Computed values

When an O atom (bonded to 3 In and 1 Zn at 1.96 to 2.30 Å) in amorphous indium gallium zinc oxide with an atomic ratio of In:Ga:Zn = 1:1:2 (melt-quench model no. 5, without defects) is calculated with LAK on r2SCAN geometries (remark: such values missed their lab check; a learned potential made the glass), the ¹⁷O quadrupolar coupling constant C_Q is -1.82 MHz.
We ran transition-state theory on RPBE with r2SCAN+rVV10's prefactor on an isolated Cu adatom at an Si-alloyed A-type step edge on Cu(111) (Si in alternate edge sites) (remark: the same calculation in r2SCAN+rVV10 missed its lab check on barriers; the added element's arrangement is assumed; only a scale, as the barrier is under 3 kT) and found that its jump rate per path over the step edge to the lower terrace at 400 °C is 1.3e+11 s⁻¹.
When Ni_i at the Lomer dislocation in Si (silicon) in Fd-3m (Burgers vector 1/2⟨110⟩, line along ⟨110⟩, glide plane (001), core structure: 5/7 ring, one defect per 15.4 Å of line) is calculated with DFT (r2SCAN) (remark: the crystal between the cell's cores is strongly sheared), the shortest bond length of Ni at the dislocation core in the 0 charge state is 2.27 angstrom, the Löwdin charge on Ni at the dislocation core in charge state 0 is 0.48 e, the distance of the lowest-energy site from the dislocation core centre, charge state 0 is 2.7 angstrom and the percentage excess in Voronoi volume, in the pristine core, at its preferred site in charge state 0 is 12.8 %.
When the gas-phase reaction SbCl2(SH) → SbCl2 + SH is calculated with PBE0-D3(BJ), the length of the Sb-S bond to the dissociating ligand before dissociation is 2.407 angstrom, the sum of Wiberg-Mayer bond orders to the leaving ligand is 0.99, the inverse compliance constant of the breaking bond is 187 N/m, the Bader charge of the leaving ligand in the reactant is -0.37 e and the D_e (frozen fragment geometries) is 264 kJ/mol.
Experiment gives MoSi2 (I4/mmm) a work function of 4.73 eV. We ran DFT (r2SCAN) on the (101) surface of MoSi2 in I4/mmm (C11b structure, 17.8 Å slab, relaxed in the 1×1 cell, cut between atomic planes 0.98 Å apart, with Si outermost on both sides) and found that its work function is 5.1 eV.
We ran DFT (r2SCAN) on m-phase ZrO2 (P21/c) containing yttrium at 6.25% and tantalum at 6.25% of all cations (coherent with the (001) plane of the polar phase at +2% biaxial strain, in its own most stable orientation, one SQS supercell (Zr28Y2Ta2O64)) (remark: not checked against measurements) and found that its min(a_pc, b_pc, c_pc) is 5.172 angstrom, its intermediate pseudocubic lattice constant is 5.181 angstrom and its long-axis lattice parameter of the pseudocubic cell is 5.396 angstrom.
When dichlorobis(cyclopentadienyl)hafnium adsorbed on a full inhibitor layer of acetic acid (bound by AcOH + OH* → C2H3O2* + H2O; 3.4 per nm²) on non-crystalline SiO2 with 4.1 surface OH groups per square nanometer (supercell area of 1.45 nm²) is calculated with transition-state theory on optB88-vdW//r2SCAN+rVV10 (remark: not checked against measurements; one patch of a glass that a learned potential made; the slab has a lower form; with estimated vibrations), the Arrhenius activation energy of molecular desorption at 250 °C is 1.05 eV, the log10(k_des/s⁻¹) for molecular desorption at 150 °C is 5.1, the log10(k_des/s⁻¹) for molecular desorption at 250 °C is 7.5 and the log10(k_des/s⁻¹) for molecular desorption at 350 °C is 9.1.
We ran r2SCAN + Boltzmann transport with a constant mean free path on TaRuSi in Ima2 (r2SCAN-relaxed structure, c < a < b) (remark: not checked against measurements) and found that its transverse ordinary magnetoresistance Δρ/ρ_0 (three-axis mean, B × mean free path = 100 T·nm) is 2.9 %, its transverse ordinary magnetoresistance Δρ/ρ_0 (three-axis mean, B × mean free path = 1000 T·nm) is 98 %, its longitudinal orbital MR (three-axis average, field × mean free path = 100 T nm) is 0.89 % and its longitudinal orbital MR (three-axis average, field × mean free path = 1000 T nm) is 19 %.
When GaN (wurtzite), La content 8.33% of cation sites ((0001) film, -2% biaxial strain, one Ga44La4N48 SQS) is calculated with DFT (PBEsol) (remark: the same calculation in r2SCAN+rVV10 missed its lab check), the ε_∞,⊥ is 6.22 and the high-frequency dielectric constant parallel to the c axis is 6.54.
We ran scalar-relativistic r2SCAN on an isolated pair of neutral Ru and Os atoms (lowest electronic state found, positive if the Os end is positive) and found that its μ(R = 0.9 Å) is -0.82 D, its μ(R = 1 Å) is -1.07 D, its μ(R = 1.1 Å) is -0.69 D, its μ(R = 1.2 Å) is -0.72 D, its μ(R = 1.3 Å) is -0.50 D and its μ(R = 1.4 Å) is -0.21 D.
We ran PBE0-D4//rev-vdW-DF2 on solid Ni(C4H11NO)(acac)2 (C4H11NO has SMILES CN(C)CCO) (P-1 phase, molecular solid, 2 formula units in each primitive cell) (remark: the same calculation in rev-vdW-DF2 missed its lab check on differences between like compounds) and found that its magnitude of the static lattice energy (vibrations neglected) is 141.0 kJ/mol, its ΔH_sub(298 K) is 136.0 kJ/mol and its static sublimation energy (D4 dispersion term only) is 120.9 kJ/mol.
When H interstitial in an amorphous In-Zn mixed oxide (In:Zn = 1:1 by moles of metal) (averaged over sites) is calculated with DFT (r2SCAN) (remark: a learned potential made the glass; probably too shallow; leaves out levels buried in the valence band, so may be too shallow; some of its traps are shallow in r2SCAN, and may ionise in a larger cell), the filled Kohn-Sham level of H relative to the conduction band minimum, charge -1 is -0.64 eV.